Computed values

Nb$_4$CrN$_5$(001) slab (I4/mmm), 11.0 Å film; PBEsol (remark: not the ground state; doubtful); density of states N(E) averaged over approximately E$_F$ ± 0.2 eV: 0.498 states/eV per atom; largest single-site spin moment (m$_{max}$): 2.317 μB